Simulation summary

formula & symmetry & case & method & remark & result \\
\hline
InGaZnO4 & P2/m & Al on Ga's site next to interstitial O, Ga and Zn ordered in rows, charge -2, atom: Ga with 5 O at 1.87 to 1.97 Å, 1.9 Å from the defect & HSE06 ΔSCF on r²SCAN geometries & such values missed their lab check, which had only other elements & Ga 2p core-electron binding energy shift (ΔCEBE) relative to the pristine lattice -1.10 eV \\
Ga$_2$O$_3$ (amorphous) & - & Ga atom (with a share of the trapped electrons; neighbours O at 1.92, 1.98, 2.00 and 2.05 Å; nearest metal Ga at 2.63 Å; 1.58 Å from the defect) at an O vacancy (charge 0; the missing O was bonded to 3 Ga; nearest metals Ga at 1.5 Å, Ga at 1.6 Å, Ga at 2.5 Å, Ga at 3.3 Å and Ga at 3.3 Å) & r²SCAN ΔSCF & not checked against measurements; a learned potential made the glass & gallium 2p core-level binding energy minus its mean value in the film without defects -0.42 eV \\